PdGeBi (space group C2/m), (100) surface, 8.8 Å film by hybrid DFT (HSE06) → DOS within ~0.2 eV of EF 0.297 states/eV per atom
Mn3RhN (space group P-4m2), cobalt replacing rhodium, 1 in 8 by PET-OMat-S (machine-learned potential) (remark: doubtful) → substitutional energy 0.6 eV